First-principles data

the entrance-channel complex of the gas-phase SiCl(CH$_{3}$)$_{3}$ + Al(CH$_{3}$)$_{3}$ → Si(CH$_{3}$)$_{4}$ + Al(CH$_{3}$)$_{2}$Cl exchange reaction (singlet state) was studied in ωB97X-D3(BJ), where its Si–Cl distance (bond broken in the reaction) equals 2.12 Å, its Mayer bond index of the Si-Cl bond that the reaction cleaves equals 0.91, its Al–C distance (bond broken in the reaction) equals 1.97 Å, its Mayer bond index of the Al-C bond that the reaction cleaves equals 1.03, its Si-C bond distance (bond that forms during the reaction) equals 3.94 Å and its Mayer bond order of the Si–C bond formed in the reaction equals 0.00.
the gas-phase reaction AuCl(C2H4) → AuCl + C2H4 was studied in ωB97M-V//PBE0-D3(BJ) (remark: this method missed its lab check), where its reaction enthalpy for bond cleavage at 298 K equals 187.1 kJ mol⁻¹, its ΔG$_{r}$ at 298 K and 1 bar equals 143 kJ mol⁻¹, its ΔG$_{r}$ at 500 K and 1 bar equals 112 kJ mol⁻¹ and its ΔG$_{r}$ at 700 K and 1 bar equals 83 kJ mol⁻¹.
The reaction O(surface) + 2 HCl(g) → 2 Cl(surface) + H2O(g) on originally bare (0001) face of alpha-Al$_{2}$O$_{3}$ with 7.3 oxygen atoms removed per square nanometer and 2 Cl put in place of each (surface unit cell of 1.37 nm²) was studied in RPA@PBEsol//r2SCAN+rVV10 (remark: not checked against measurements; a rebuilt layer, which a real surface needn't reach), where its ΔE$_{r}$ averaged over coverage from 0 to this value equals -0.35 eV.
Within rev-vdW-DF2//r2SCAN+rVV10, OH adsorbed on Si0.5Ge0.5(100), with OH on each dimer's Si and H on its Ge, on alternate sides of the row (not dissociated, surface concentration 0.82E14 cm-2) (remark: not checked against measurements; one random arrangement of the alloy; a bond of the surface opens) is found to have an E$_{ads}$ (negative for stable adsorption) of -3.20 eV.
Within r²SCAN, bismuth-doped Si$_{3}$Ge (P-4m2) containing 7.5×10²⁰ cm⁻³ of substitutional Bi_Ge (6.25% of that sublattice) (chemically ordered alloy, periodic neutral impurities, r2SCAN lattice of the undoped host, spin-orbit coupling neglected) (remark: not checked against measurements) is found to have an E$_{F}$ − E$_{C}$ (rigid-band approximation, undoped host at the same electron concentration) of 0.403 eV and a rigid-band density of states at the Fermi level of the undoped host at the same electron concentration of 4.2e+21 per eV per cm³.
Within B2GP-PLYP-D3(BJ)//ωB97X-D3(BJ), the gas-phase dissociation NEt3 → CH3CHN(CH2CH3)2 + H (parent molecule: triethylamine) (remark: not checked against measurements) is found to have a bond strength (BDE, 0 K) of 3.71 eV.
Within GGA-PBEsol, rock salt AlN with Mg on 8.33% of the cation sites and Ta on 4.17% of the cation sites (stress-free, one quasi-random Al42Mg4Ta2N48 cell) (remark: the same calculation in r2SCAN+rVV10 missed its lab check) is found to have a ΔE relative to wurtzite of 164.2 meV per formula unit.
Within BEEF-vdW on rescaled rev-vdW-DF2 geometries, inward diffusion of N at the Al-terminated RuAl(100) surface (the most weakly bound atom of an adsorbed layer of 9.8 N atoms/nm² (7 per cell), with the others left on the surface, from its most stable site on the surface to that up to 2.15 Å deep) (remark: not checked against measurements) is found to have an overall classical barrier height (ZPE excluded) of 3.36 eV.
Within rev-vdW-DF2, Au2 cluster on freestanding monolayer MoS$_{2}$ with one in 16 top S atoms missing (most stable structure located, not reacted with the substrate) (remark: the same calculation in r2SCAN+rVV10 missed its lab check; each separated part has a vacancy of its own) is found to have a −E$_{form}$ per atom of the adsorbed cluster, relative to isolated adatoms (positive = stable) of -0.25 eV and an energy to remove one atom from the cluster as an isolated adatom of -0.50 eV.
Within HSE, C on S's site in free-standing monolayer WSSe (Janus 2H) (remark: such values missed their lab check) is found to have a (+/0) level relative to the valence band maximum of -0.24 eV, a (+/0) level's depth below the conduction band minimum of 2.47 eV, a defect level ε(+1/0) with respect to the vacuum level of -6.05 eV, a (0/-) level relative to the valence band maximum of 1.41 eV, a (0/-) level's depth below the conduction band minimum of 0.83 eV and a defect level ε(0/-1) with respect to the vacuum level of -4.40 eV.
A Cr atom occupying a Zr lattice site (CrZr) in monoclinic O$_{2}$Zr [P2$_{1}$/c, monoclinic] (N↑ − N↓ equivalent to 2 μB at q = 0 and 3 μB at q = -1) was studied in DD-r2SCAN (remark: such values missed their lab check), where its FWHM at 0 K of the luminescence from electron capture by a centre of charge 0 equals 0.66 eV.
Within HISS, interstitial Rh in diamond cubic Si [Fd-3m] (net spin 1 μB at charge 0 and 0 μB at charge -1) (remark: such values missed their lab check) is found to have an energy released on relaxing charge state 0 from the equilibrium geometry of charge state -1 to its own of 0.31 eV, a S$_{HR}$ in charge state 0, from the geometry of charge state -1 of 26, a ħΩ (charge 0, 0/-1 configuration coordinate) of 12 meV, an energy released on relaxing charge state -1 from the equilibrium geometry of charge state 0 to its own of 0.14 eV, a S$_{HR}$ in charge state -1, from the geometry of charge state 0 of 13 and a ħΩ (charge -1, 0/-1 configuration coordinate) of 11 meV.
Ni on Si's site in 3C-SiC [F-43m] (charge +2, no free-carrier scattering, 1e20 defects/cm³) was studied in r2SCAN + T-matrix and Boltzmann transport (remark: this method missed its lab check on dopants that give free carriers; the defect's scattering is probably a little low; may not be converged in the phonon mesh), where its lattice thermal conductivity κ$_{L}$ at 200 K equals 378 W m⁻¹ K⁻¹, its lattice thermal conductivity κ$_{L}$ at 400 K equals 193 W m⁻¹ K⁻¹ and its lattice thermal conductivity κ$_{L}$ at 600 K equals 135 W m⁻¹ K⁻¹.
an isolated pair of neutral Sn and Tl atoms (lowest electronic state found, relative to the separate atoms) was studied in scalar-relativistic CCSD(T) (remark: not checked against measurements; lacks spin-orbit coupling, which matters here), where its interatomic potential at 2 Å equals 3.734 eV, its interatomic potential at 2.2 Å equals 0.712 eV, its interatomic potential at 2.4 Å equals -0.905 eV and its interatomic potential at 2.6 Å equals -1.609 eV.
Within harmonic transition-state theory on optB88-vdW//rev-vdW-DF2, the reaction N2H4* → NH2NH* + H* on Ru(0001) precovered with 1.3 PhEt per nm² (1.59 nm² cell, PhEt: ethylbenzene) (remark: the same calculation in rev-vdW-DF2 missed its lab check on clean surfaces' barriers; any barrier to entering the layer is left out) is found to have a base-10 logarithm of the reaction probability per incident gas molecule at 300 °C, if not blocked by the layer of 0.0.
the reaction Sc(MeCp)* → Sc(cyclo[C(CH2)CHCHCHCH])* + H* on Al/Sc-terminated Al3Sc(111) was studied in harmonic transition-state theory on r2SCAN+rVV10//rev-vdW-DF2 (remark: the same calculation in rev-vdW-DF2 missed its lab check on barriers; the barrier may be too low, as DFT didn't follow the whole path), where its log10 k$_{fwd}$ (s⁻¹) at 200 °C equals 2.7, its log10 k$_{fwd}$ (s⁻¹) at 300 °C equals 4.4, its log10 k$_{fwd}$ (s⁻¹) at 400 °C equals 5.7 and its log10 of the site-normalized backward rate constant in s⁻¹ at unit coverages, 300 °C equals 6.0.
Within HSE06 (partly with r2SCAN force constants) + T-matrix and Boltzmann transport, a Se atom occupying an As lattice site (SeAs) in cubic AsB [F-43m, cubic] (q = +1, no scattering by free electrons or holes) (remark: the same calculation in r2SCAN missed its lab check on dopants that give free carriers) is found to have a κ$_{L}$ at room temperature with 1 × 10¹⁷ defects/cm³ of 1620 W m⁻¹ K⁻¹, a phononic thermal conductivity at room temperature with 1 × 10¹⁸ defects per cubic centimeter of 1610 W m⁻¹ K⁻¹, a lattice thermal conductivity κ$_{l}$ (300 K, 1e19 defects/cm³) of 1460 W m⁻¹ K⁻¹, a κ$_{latt}$(300 K) at a defect concentration of 1×10²⁰ cm⁻³ of 842 W m⁻¹ K⁻¹ and a k$_{L}$ (300 K, defect conc. 1e21 cm⁻³) of 278 W m⁻¹ K⁻¹.
Within rev-vdW-DF2, N_Nb in the outermost atomic layer of Nb(110) (N moves off-site on relaxation) is found to have a Δz of N from the topmost clean-surface atoms (positive outward) of -0.87 Å, a N off-centering distance of 1.36 Å, a nearest N–Nb separation of 2.10 Å, a net Bader charge of N of -1.52 e and a maximum relaxation distance of any host atom of 0.30 Å.
Within PBEsol + Boltzmann transport, fluorite CoSi2(110) with one adsorbed O atom per cell (120 Å² surface cell) (remark: the same calculation in r2SCAN missed its lab check on pure metals; the bare face reconstructs in this cell) is found to have a drift-momentum loss fraction 1 − p on electron scattering (specular = 0) of 0.452, a direction-averaged (ρ − ρ$_{bulk}$)·d per surface of a thick film of 7.67 μΩ cm nm, a surface-scattering contribution to the resistivity–thickness product per surface, thick-film limit, current along [1-10] of 5.66 μΩ cm nm, a surface-scattering contribution to the resistivity–thickness product per surface, thick-film limit, current along [001] of 9.70 μΩ cm nm, an effective diffuse-scattering area per defect of 17.9 Å² and a Δ(ρd) at 1 defect/nm², relative to the clean surface of 3.03 μΩ cm nm.
the gas-phase oxidative addition Rh(EtCp)(CO) + HCl → RhH(EtCp)Cl(CO) was studied in ωB97M-V//ωB97X-D3(BJ) (remark: this method missed its lab check on transition metals' reaction enthalpies), where its ΔH$_{rxn}$ at 298 K equals -165.0 kJ mol⁻¹, its ΔG of reaction at 100 °C and 1 bar equals -106.1 kJ mol⁻¹, its ΔG of reaction at 200 °C and 1 bar equals -90.0 kJ mol⁻¹, its ΔG of reaction at 300 °C and 1 bar equals -73.8 kJ mol⁻¹ and its ΔG of reaction at 400 °C and 1 bar equals -57.7 kJ mol⁻¹.
Within r2SCAN + a Boltzmann size-effect model, CrB-type AlHf [Cmcm, orthorhombic] (single-crystalline, (001) top surface, in-plane current with I ⟂ [100], specularity parameter p = 0 at all surfaces) (remark: not checked against measurements; its bulk resistivity comes from a calculation that missed its lab check) is found to have a resistivity of a 5 nm wide square wire at 295 K of 90.4 uOhm cm, a resistivity of a 10 nm wide square wire at 295 K of 66.1 uOhm cm and a resistivity of a 20 nm wide square wire at 295 K of 54.2 uOhm cm.
a free-standing HfO$_{2}$ slab (parent phase: monoclinic P21/c, orientation: (101), cation layers: 7) (clean surface) was studied in one-shot HSE06 on r2SCAN+rVV10 orbitals and geometries (remark: not checked against measurements), where its surface energy per unit area (mean of both faces) equals 1.7 J m⁻² and its energy with respect to the bulk monoclinic (P21/c) phase equals 620.4 meV per cation.
Within LDA on PBEsol geometries, a random distribution of rhodium vacancies in orthorhombic RhSi [Pnma, orthorhombic] (6.0 defects per 100 lattice sites, i.e. 12% of the Rh sublattice) is found to have a density of states at the Fermi level of 0.32 states/(eV atom).
Within PBEsol + non-self-consistent spin-orbit coupling on rescaled r2SCAN geometries, a free-standing [100] nanowire (d = 0.8 nm) of tetragonal AsTa [I4$_{1}$md, tetragonal] (10-atom Ta$_{5}$As$_{5}$ repeat unit, axial transport at 300 K) (remark: not checked against measurements) is found to have a Sharvin conductance of 2.02 G₀, an area-normalized ballistic conductance of 0.313 ×10¹⁵ S/m², a ballistic conductance per area normalized to the bulk value of 9.50 and a σ/σ$_{bulk}$ (same constant τ) of 14.6.